InGa₃P₂Sb₂ (P4̄m2, tetragonal); PET-MAD-S 1.6 (machine-learned potential); Voigt–Reuss–Hill shear modulus: 34.17 GPa; modulus of elasticity (Hill average): 85.80 GPa; C11: 108.7 GPa; C12: 22.60 GPa; C13: 43.49 GPa; C33: 89.94 GPa
BaZrSi₂O₇ (C2, monoclinic); rigid-ion Morse (force field); Voigt–Reuss–Hill shear modulus: 65.22 GPa; modulus of elasticity (Hill average): 167.9 GPa; ν_VRH: 0.287; longitudinal sound velocity v_l (polycrystalline): 7.010 km s⁻¹; transverse elastic wave velocity in the polycrystal: 3.829 km s⁻¹; elastic Debye temperature θ_D: 534.4 K
ZrNiCuIn (F4̄3m, cubic); PET-OMat-S (machine-learned potential); Voigt–Reuss–Hill shear modulus: 49.00 GPa; modulus of elasticity (Hill average): 130.1 GPa; C11: 165.6 GPa; C12: 106.0 GPa; C44: 68.38 GPa; ν_VRH: 0.328
AlNbO4 (F-43m); GGA-PBEsol; Voigt–Reuss–Hill shear modulus: 20.56 GPa; modulus of elasticity (Hill average): 57.53 GPa; C11: 112.8 GPa; C12: 86.46 GPa; C44: 27.71 GPa